{"formula": "NaNbN2", "sg": "R-3m", "xc": "G0W0@r2SCAN", "offset of the lowest direct bandgap above the fundamental bandgap in one-shot GW before excitonic corrections [eV]": 0.27}
{"formula": "PtSnO4", "sg": "I4_1md, no. 109", "xc": "G0W0@r2SCAN", "offset of the lowest direct bandgap above the fundamental bandgap in one-shot GW before excitonic corrections [eV]": 0.04}
{"formula": "BiTeO4", "sg": "Cc, no. 9", "xc": "G0W0@r2SCAN", "offset of the lowest direct bandgap above the fundamental bandgap in one-shot GW before excitonic corrections [eV]": 0.07}
{"formula": "NaTlS3", "sg": "Cm", "xc": "G0W0@r2SCAN", "offset of the lowest direct bandgap above the fundamental bandgap in one-shot GW before excitonic corrections [eV]": 0.20}
{"formula": "Bi3SbO7", "sg": "P-1", "xc": "G0W0@r2SCAN", "offset of the lowest direct bandgap above the fundamental bandgap in one-shot GW before excitonic corrections [eV]": 0.10}
{"formula": "BaO3", "sg": "Aea2, no. 41", "xc": "G0W0@r2SCAN", "offset of the lowest direct bandgap above the fundamental bandgap in one-shot GW before excitonic corrections [eV]": 0.00}
{"formula": "SnGeO3", "sg": "R-3", "xc": "G0W0@r2SCAN", "offset of the lowest direct bandgap above the fundamental bandgap in one-shot GW before excitonic corrections [eV]": 1.05}
{"formula": "rocksalt sodium chloride", "sg": "Fm-3m, no. 225", "xc": "G0W0@r2SCAN", "offset of the lowest direct bandgap above the fundamental bandgap in one-shot GW before excitonic corrections [eV]": 0.00}
{"formula": "BaTeO3 (barium tellurite)", "sg": "P2_1/m, no. 11", "xc": "G0W0@r2SCAN", "offset of the lowest direct bandgap above the fundamental bandgap in one-shot GW before excitonic corrections [eV]": 0.00}
{"formula": "GeSiO4", "sg": "I-4, no. 82", "xc": "G0W0@r2SCAN", "offset of the lowest direct bandgap above the fundamental bandgap in one-shot GW before excitonic corrections [eV]": 0.07}
{"formula": "Ra2DyNbO6", "sg": "Fm-3m, no. 225", "xc": "G0W0@r2SCAN", "remark": "4f levels left out", "offset of the lowest direct bandgap above the fundamental bandgap in one-shot GW before excitonic corrections [eV]": 0.00}
{"formula": "double perovskite calcium orthotellurate", "xc": "G0W0@r2SCAN", "offset of the lowest direct bandgap above the fundamental bandgap in one-shot GW before excitonic corrections [eV]": 0.31}
{"formula": "NaGaSi2O6", "sg": "C2/c, no. 15", "xc": "G0W0@r2SCAN", "offset of the lowest direct bandgap above the fundamental bandgap in one-shot GW before excitonic corrections [eV]": 0.08}
{"formula": "orthorhombic perovskite calcium titanate", "xc": "G0W0@r2SCAN", "offset of the lowest direct bandgap above the fundamental bandgap in one-shot GW before excitonic corrections [eV]": 0.00}
{"formula": "pseudobrookite Sc2TiO5", "xc": "G0W0@r2SCAN", "offset of the lowest direct bandgap above the fundamental bandgap in one-shot GW before excitonic corrections [eV]": 0.08}
{"formula": "MgGa2GeN4", "sg": "Pmn2_1, no. 31", "xc": "G0W0@r2SCAN", "offset of the lowest direct bandgap above the fundamental bandgap in one-shot GW before excitonic corrections [eV]": 0.00}
{"formula": "beta-gallium oxyhydroxide", "sg": "Pmn2_1, no. 31", "xc": "G0W0@r2SCAN", "offset of the lowest direct bandgap above the fundamental bandgap in one-shot GW before excitonic corrections [eV]": 0.00}
{"formula": "Li2SrSiSe4", "sg": "I-42m, no. 121", "xc": "G0W0@r2SCAN", "offset of the lowest direct bandgap above the fundamental bandgap in one-shot GW before excitonic corrections [eV]": 0.00}
{"formula": "Lu2MoO6", "sg": "C2/c, no. 15", "xc": "G0W0@r2SCAN", "offset of the lowest direct bandgap above the fundamental bandgap in one-shot GW before excitonic corrections [eV]": 0.02}
{"formula": "AsPO5", "sg": "P2_12_12_1, no. 19", "xc": "G0W0@r2SCAN", "offset of the lowest direct bandgap above the fundamental bandgap in one-shot GW before excitonic corrections [eV]": 0.02}
{"formula": "BaLa2PtO5", "sg": "P4/mbm, no. 127", "xc": "G0W0@r2SCAN", "offset of the lowest direct bandgap above the fundamental bandgap in one-shot GW before excitonic corrections [eV]": 0.27}
{"formula": "NaInGeSe4", "sg": "I-4, no. 82", "xc": "G0W0@r2SCAN", "offset of the lowest direct bandgap above the fundamental bandgap in one-shot GW before excitonic corrections [eV]": 0.00}
{"formula": "NaAg3HfTe4", "sg": "P-43m", "xc": "G0W0@r2SCAN", "offset of the lowest direct bandgap above the fundamental bandgap in one-shot GW before excitonic corrections [eV]": 0.41}
{"formula": "CaMg2N2 (calcium magnesium nitride)", "sg": "P-3m1, no. 164", "xc": "G0W0@r2SCAN", "offset of the lowest direct bandgap above the fundamental bandgap in one-shot GW before excitonic corrections [eV]": 0.00}
{"formula": "LiCaMgSiN3", "sg": "C2/m, no. 12", "xc": "G0W0@r2SCAN", "offset of the lowest direct bandgap above the fundamental bandgap in one-shot GW before excitonic corrections [eV]": 0.50}
{"formula": "Mg4ZnSe5", "sg": "R3m", "xc": "G0W0@r2SCAN", "offset of the lowest direct bandgap above the fundamental bandgap in one-shot GW before excitonic corrections [eV]": 0.00}
{"formula": "corundum (aluminum oxide)", "xc": "G0W0@r2SCAN", "offset of the lowest direct bandgap above the fundamental bandgap in one-shot GW before excitonic corrections [eV]": 0.00}
{"formula": "In3GaO6", "sg": "Ia-3, no. 206", "xc": "G0W0@r2SCAN", "offset of the lowest direct bandgap above the fundamental bandgap in one-shot GW before excitonic corrections [eV]": 0.08}
{"formula": "HfGeO4", "sg": "I41/a", "xc": "G0W0@r2SCAN", "offset of the lowest direct bandgap above the fundamental bandgap in one-shot GW before excitonic corrections [eV]": 0.13}
{"formula": "PbBiO2Cl", "sg": "Cmcm", "xc": "G0W0@r2SCAN", "offset of the lowest direct bandgap above the fundamental bandgap in one-shot GW before excitonic corrections [eV]": 0.02}
{"formula": "Te3SeO8", "sg": "P-1", "xc": "G0W0@r2SCAN", "offset of the lowest direct bandgap above the fundamental bandgap in one-shot GW before excitonic corrections [eV]": 0.04}
{"formula": "arsenopyrite (iron arsenic sulfide)", "xc": "G0W0@r2SCAN", "offset of the lowest direct bandgap above the fundamental bandgap in one-shot GW before excitonic corrections [eV]": 0.11}